Calculated properties

Calculations on the nitrogen-vacancy–oxygen complex near the interface of HfO2-capped GaN(0001) (1.5 Å deep in GaN, interface 1, Ga-face (0001) GaN/HfO2) with HISS (remark: one site in one model; not checked against measurements) yield a dissociation energy for release of a free O atom, defect charge q = 0 in both initial and final states of 7.56 eV.